formula & symmetry & system & method & remark & result \\
\hline
M-type LuTaO4 & C2/c & Mg on Lu's site & HSE06 hybrid DFT & - & charge-state transition level (3+/2+) referenced to the VBM 0.26 eV; charge-state transition level (3+/2+) under the CBM 5.46 eV \\
beta-Ga₂O₃ & C2/m, #12 & Co interstitial & HSE06 hybrid DFT & further charges may be stable & charge-state transition level (4+/3+) referenced to the VBM 0.15 eV; charge-state transition level (4+/3+) under the CBM 4.06 eV; charge-state transition level (3+/2+) referenced to the VBM 1.23 eV; charge-state transition level (3+/2+) under the CBM 2.98 eV; charge-state transition level (2+/+) referenced to the VBM 2.94 eV; charge-state transition level (2+/+) under the CBM 1.27 eV \\